Simulation summary

With PBEsol on r2SCAN geometries, we obtain for the recoil ejection of AlF from the surface of clean Al(111) + 14.5 F/nm² (outward normal kick, whole AlF moiety, anchored by 1 Al-Al and 4 Al-F back-bonds, Al 1.46 Å below the highest atom, 0.83 nm² cell, 0 K) (remark: the same calculation in r2SCAN missed its lab check on differences between elements' cohesive energies) an energy cost of removing a neutral AlF group with both fragment and surface held rigid of 7.57 eV. Calculations on the recoil ejection of Hf from the surface of bare amorphous HfO2 (primary knock-on atom Hf, 1.85 Å deeper than the outermost atom, 5 Hf–O bonds to the slab, directed along the normal toward vacuum, 1.19 nm² cell, 0 K) with r2SCAN+rVV10 on r2SCAN geometries (remark: not checked against measurements; a learned potential made the glass) yield a frozen-geometry removal energy E_rem of neutral Hf of 23.67 eV. Calculations on the recoil ejection of AlF from the surface of fluorinated α-Al2O3(0001), with 15.3 bridging F per nm², then modified (O replaced by 2 F: 0.7 per nm²) (center-of-mass impulse on AlF along the outward normal, with its Al atom 1.63 Å below the highest atom and 3 Al-F bonds to the substrate, cell area 1.37 nm², T = 0 K) with r2SCAN+rVV10 on r2SCAN geometries (remark: not checked against measurements) yield an energy cost of removing a neutral AlF group with both fragment and surface held rigid of 13.34 eV.